First-principles data

DFT-PBEsol run on Mn2SnSe4 in Cmmm finished: enthalpy of formation = -0.32 eV atom⁻¹
DFT (r2SCAN) run on TiAgGa in Amm2, lattice fixed to that of ScAgGa finished: density of electronic states g(E) within roughly 0.4 eV on either side of the Fermi level = 0.825 states/eV per atom, direction-averaged Drude plasma frequency = 3.447 eV, ρ_0λ averaged over transport directions = 14.20 10⁻¹⁶ Ω m²
DFT-PBEsol run on lanthanum yttriate (LaYO3) in P-3m1, 5 GPa finished: lowest zone-centre optic mode frequency (negative when imaginary) = 80.98 cm-1, κ_l,avg (300 K) = 5.264 W/m-K, κ_L (⊥ c, 300 K) = 5.181 W/m-K, κ_L along the c axis at room temperature = 5.429 W/m-K, κ_l,avg (300 K, no isotope scattering) = 5.265 W/m-K
DFT-PBEsol run on TiGaTa2C4 in P2/m finished: enthalpy of formation = -0.23 eV atom⁻¹
r2SCAN-L run on RbBrF2 in R-3m finished: enthalpy of formation = -1.86 eV atom⁻¹
SCAN+rVV10 run on CsBeP in P4/nmm finished: calculated energy band gap = 1.01 eV
PET-MAD-S 1.6 (machine-learned potential) run on Mg3ZnO4 in Pm-3m, +1% biaxial strain in the (001) plane finished: volume per atom = 9.5 A^3/atom
DFT-PBEsol run on TiTa2W3 in Amm2 finished: bulk modulus = 240 GPa
DFT-PBEsol run on Cu2InAlS4 in I-42m finished: bulk modulus = 84 GPa
DFT (r2SCAN) run on V2Mn3Al in Cmmm, +1.6% uniaxial deformation along [100], cell otherwise fixed (remark: doubtful) finished: density of electronic states g(E) within roughly 0.2 eV on either side of the Fermi level = 0.343 states/eV per atom, near-E_F spin polarization = 48.51 %, maximum local spin moment = 3.197 μB, strain energy = 2.503 meV atom⁻¹, applied uniaxial stress (σ > 0 for tension) = 3.648 GPa
DFT (LDA) run on Au3TaS4 in P-43m finished: bulk modulus = 45 GPa
DFT (LDA) run on Cd2STe in P-4m2, uniaxial [100] strain of +3.6% finished: volume per atom = 28.6 A^3/atom
DFT (LDA) run on Ba2H3I in P-3m1 finished: volume per atom = 21.8 A^3/atom
DFT-PBEsol run on Eu2AgMg in Amm2 finished: magnetic moment = 3.68 μ_B/atom
PET-OMAD-S (machine-learned potential) run on Ba2Zn3Si in P-6m2 finished: C44 = 18.16 GPa, Poisson's ratio ν_H in the Hill approximation = 0.248, longitudinal wave speed c_L in a polycrystal = 3.681 km s⁻¹, polycrystalline transverse sound velocity = 2.131 km s⁻¹, Θ_D (elastic) = 235.6 K
hybrid DFT (HSE06) run on YScO4 in Cm, +2% (010) biaxial strain finished: calculated energy band gap = 5.37 eV